Simulation summary

Formula	System	Method	Remark	log10(equilibrium coverage) of the molecularly adsorbed species at 250 °C, as a fraction of sites and with reactions neglected
bare W(110)	bis(ethylcyclopentadienyl)ruthenium adsorbed, 1.13 nm² cell, gas at 10 Pa	transition-state theory on optB88-vdW//r2SCAN+rVV10	not checked against measurements; crowded by its periodic images; the adsorbed molecule has a nearly broken bond	0.0
bare Mo(110) slab	trimethylgallium adsorbed on a full inhibitor layer of aniline (bound by aniline → C6H6N* + ½ H2; 2.6 per nm²), in-plane cell area 1.54 nm², pressure of the gas 10 Pa	transition-state theory on r2SCAN+rVV10	not checked against measurements; with estimated vibrations	-6.0
OH-terminated amorphous HfO2 (6.7 OH nm⁻²)	HfCl4 adsorbed on a full inhibitor layer of iodoethane (bound by EtI → C2H5* + I*; 1.7 per nm²), in-plane cell area 1.19 nm², pressure of the gas 10 Pa	transition-state theory on rev-vdW-DF2//r2SCAN+rVV10	not checked against measurements; one patch of a glass that a learned potential made; with estimated vibrations	-0.9
OH-terminated amorphous TiO2 (4.1 OH nm⁻²)	HfCl4 adsorbed on a full inhibitor layer of bis(dimethylamino)dimethylsilane (bound by SiMe2(NMe2)2 + H* → SiC4H12N* + C2H7N; 2.0 per nm²), in-plane cell area 1.46 nm², pressure of the gas 10 Pa	transition-state theory on r2SCAN+rVV10	not checked against measurements; one patch of a glass that a learned potential made; with estimated vibrations	-1.4
bare (100)-oriented Si0.5Ge0.5 surface reconstructed into a p(2×2) pattern of tilted dimers	SiH2Cl2 adsorbed, in-plane cell area 1.22 nm², pressure of the gas 10 Pa	transition-state theory on optB88-vdW//r2SCAN+rVV10	not checked against measurements; a lower, reacted state exists; one random arrangement of the alloy	-7.4
amorphous Si3N4 with 4.3 NH2 and 4.3 NH per 100 Å² of surface	ethanol adsorbed, in-plane cell area 1.16 nm², pressure of the gas 10 Pa	transition-state theory on r2SCAN+rVV10	not checked against measurements; one patch of a glass that a learned potential made; the slab has a lower form	-4.6
SiO2(101) (α-cristobalite, 4.9 surface Cl/nm²)	HfCl4 adsorbed, in-plane cell area 1.63 nm², pressure of the gas 10 Pa	transition-state theory on rev-vdW-DF2//r2SCAN+rVV10	not checked against measurements	-10.7
4H-SiC(0001) with 1 ML of H (one atop each surface Si)	MoOCl4 adsorbed, in-plane cell area 0.98 nm², pressure of the gas 10 Pa	transition-state theory on optB88-vdW//r2SCAN+rVV10	not checked against measurements; an electron probably moves on adsorption; on the hexagonally stacked one of this polytype's two terraces	-8.1